compound & symmetry & system & functional & remark & result & experiment \\
\hline
Si2SSe3 & C2/m & C2/m order with 50% unlike pairs & HLE17 & doubtful & hole mass (harmonic mean over directions) 2.212 m_e & - \\
C$_{16}$H$_{2}$Br$_{2}$F$_{10}$N$_{4}$ & P$\bar{1}$ & at 4 GPa & vdW-DF2 & - & hole mass (harmonic mean over directions) 2.466 m_e & - \\
B4 zinc oxide & - & - & r2SCAN & - & hole mass (harmonic mean over directions) 0.566 m_e & hole mass = 0.59 m_e (wurtzite) \\
CaGa$_{4}$O$_{7}$ & C2/c & +0.5% uniaxial strain along [010] & PBEsol & doubtful & hole mass (harmonic mean over directions) 1.690 m_e & - \\
ordered Zr$_{0.5}$Ti$_{0.5}$GeO$_{4}$ & I$\bar{4}$ & +1.2% biaxial strain in the (001) plane & TM & - & hole mass (harmonic mean over directions) 1.013 m_e & - \\
InAlS$_{3}$ & P6$_{3}$/mmc & - & LDA & - & hole mass (harmonic mean over directions) 0.764 m_e & - \\
Lu$_{2}$ScNbO$_{7}$ & Cmcm & - & PBEsol & - & hole mass (harmonic mean over directions) 3.639 m_e & - \\
MgCu$_{2}$SiS$_{2}$Se$_{2}$ & C2 & - & LDA & - & hole mass (harmonic mean over directions) 0.464 m_e & - \\
InAl$_{2}$P$_{2}$As & P3m1 & on the lattice of GaAl2P2As & r2SCAN & - & hole mass (harmonic mean over directions) 0.323 m_e & - \\
Fr8ZrSnTe8 & Amm2 & - & r2SCAN & - & hole mass (harmonic mean over directions) 1.516 m_e & - \\
BaSnZr$_{2}$O$_{6}$ & Amm2 & - & PBEsol & doubtful & hole mass (harmonic mean over directions) 2.793 m_e & - \\
C$_{20}$H$_{17}$N$_{3}$O$_{3}$ & P1 & at 1 GPa & LDA & doubtful & hole mass (harmonic mean over directions) 9.256 m_e & - \\
orthorhombic iron disulfide & - & +2.4% uniaxial strain along [010], other dimensions held & r2SCAN & - & hole mass (harmonic mean over directions) 0.888 m_e; energy relative to the unstrained cell 9.156 meV/atom; uniaxial stress, positive in tension 8.995 GPa & - \\
Ge2SnSiO8 & Pmmm & +2% uniaxial strain along [001], other dimensions held & r2SCAN & - & hole mass (harmonic mean over directions) 1.572 m_e; energy relative to the unstrained cell 5.225 meV/atom; uniaxial stress, positive in tension 9.245 GPa & - \\
In$_{4}$Ga$_{2}$Se$_{5}$S & P3m1 & at 2 GPa & GLLB-SC & - & hole mass (harmonic mean over directions) 0.235 m_e & - \\
C$_{14}$H$_{16}$Cl$_{2}$N$_{2}$O$_{6}$ & P$\bar{1}$ & at 8 GPa & rVV10 & doubtful & hole mass (harmonic mean over directions) 2.885 m_e & - \\
CaK2Se2 & P-3m1 & - & PBEsol+D3(BJ) & - & hole mass (harmonic mean over directions) 2.296 m_e & - \\
Zn$_{2}$HgSe$_{2}$Te & Cm & - & r2SCAN & - & hole mass (harmonic mean over directions) 0.167 m_e & - \\
YGeTaO$_{6}$ & P312 & - & PBEsol & doubtful & hole mass (harmonic mean over directions) 2.100 m_e & - \\
ordered CuIn$_{0.5}$Al$_{0.5}$O$_{2}$ & P2/m & +1% biaxial strain in the (100) plane & PBEsol+U & doubtful & hole mass (harmonic mean over directions) 2.463 m_e & - \\
C6H2B2F2Se4 & P-1 & - & rev-vdW-DF2 & doubtful & hole mass (harmonic mean over directions) 2.318 m_e & - \\
C$_{2}$H$_{6}$Cl$_{5}$TaTe & Cmc2$_{1}$ & at 3 GPa & rVV10 & - & hole mass (harmonic mean over directions) 1.225 m_e & - \\
Ag$_{3}$SnF$_{7}$ & R3m & - & HSE06 & doubtful & hole mass (harmonic mean over directions) 3.760 m_e & - \\
Ag$_{3}$InAl$_{2}$Se$_{6}$ & I$\bar{4}$ & at 6 GPa & r2SCAN & - & hole mass (harmonic mean over directions) 0.470 m_e & - \\
C$_{6}$H$_{6}$O$_{7}$ & P2$_{1}$2$_{1}$2$_{1}$ & at 1.5 GPa & TASK & doubtful & hole mass (harmonic mean over directions) 8.161 m_e & - \\
Cs2CrOBr5 & I4mm & - & PBEsol & - & hole mass (harmonic mean over directions) 1.066 m_e; largest spin moment on one atom 1.099 μB & - \\
MoCl$_{6}$ & P$\bar{3}$1m & at 0.5 GPa & rev-vdW-DF2 & doubtful & hole mass (harmonic mean over directions) 0.686 m_e & - \\
ordered W$_{0.75}$Mo$_{0.25}$O$_{3}$ & I4mm & -2% biaxial strain in the (110) plane & PBEsol & doubtful & hole mass (harmonic mean over directions) 1.640 m_e & - \\
bismuth niobate (BiNbO$_{4}$) & Cmc2$_{1}$ & +1% uniaxial strain along [100] & r2SCAN & - & hole mass (harmonic mean over directions) 1.432 m_e; energy relative to the unstrained cell 1.199 meV/atom; uniaxial stress, positive in tension 2.876 GPa & - \\
AgCdPS$_{4}$ & I$\bar{4}$ & - & r2SCAN & - & hole mass (harmonic mean over directions) 0.786 m_e; shear modulus (Hill average) 10.43 GPa; Young's modulus (Hill average) 28.48 GPa; elastic constant C11 45.40 GPa; elastic constant C12 23.33 GPa & - \\
BeCuGaTe$_{3}$ & Cc & - & MS1 & - & hole mass (harmonic mean over directions) 0.244 m_e & - \\
C$_{2}$H$_{6}$Cd & P2$_{1}$/c & - & r2SCAN+D3(BJ) & doubtful & hole mass (harmonic mean over directions) 1.688 m_e & - \\